DD-PBE0 on HSE06 geometries gives a substitutional calcium impurity at the indium site in cubic indium oxide (charge +1, spin 1, on the In site with 6 O at a mean 2.18 Å, about Ci symmetry, nucleus: In with 6 O at 2.11 to 2.24 Å, 2.23 Å from the atom with the most spin, mean of 2 alike) (remark: a lower, rearranged state exists; the isotropic part lacks core polarization) an isotropic part of the ¹¹⁵In hyperfine interaction of -34.1 MHz and a ¹¹⁵In dipolar hyperfine coupling T (A∥ = A_iso + 2T) of -1.34 MHz.

r²SCAN on HSE06 geometries predicts that the indium vacancy in IGZO (P2/m) (Ga and Zn ordered in rows, charge -2, spin 1/2, on the In site with 6 O at a mean 2.19 Å, about Cs symmetry, nucleus: In with 6 O at 2.11 to 2.29 Å, 3.97 Å from the atom with the most spin, mean of 2 alike) (remark: the isotropic part lacks core polarization) has an isotropic part of the ¹¹⁵In hyperfine interaction of -9.62 MHz and a ¹¹⁵In dipolar hyperfine coupling T (A∥ = A_iso + 2T) of 0.22 MHz.

DD-PBE0 on HSE06 geometries gives an indium interstitial in indium phosphide (charge +2, spin 1/2, about Td symmetry, nucleus: In with 4 P at 2.54 to 2.64 Å, 5.26 Å from the atom with the most spin, mean of 4 alike) (remark: the isotropic part lacks core polarization) an isotropic part of the ¹¹⁵In hyperfine interaction of 364 MHz and a ¹¹⁵In dipolar hyperfine coupling T (A∥ = A_iso + 2T) of 27.2 MHz.